DFT results

1. otherwise bare Ge(001)-(2×1), reaction Si2H5* → SiH(SiH3)* + H* (decomposition of an adsorbed fragment; the group's H moves to a surface Ge atom that is bonded to its site, and its Si atom bonds to a surface Ge atom that is bonded to its site) at neighbouring atoms of two dimers in one row (Ge-Si2H5 and Ge-H), 2.56 nm² surface cell: HSE06-D3(BJ)//r2SCAN+rVV10 (remark: not checked against measurements; a state with two lone dangling bonds may have a lower, spin-polarized form) reaction energy, E(products) − E(reactants) 0.14 eV
2. Sr-substituted rocksalt CaO (8 Sr_Ca per 16-f.u. cell), P1, one SQS, σij = 0, pseudocubic frame with a ≤ b ≤ c: PBEsol on r2SCAN+rVV10 geometries (remark: this method missed its lab check) ion-clamped dielectric constant in the a direction 3.87, ε∞ along b 3.87, electronic (ion-clamped) permittivity along c 3.87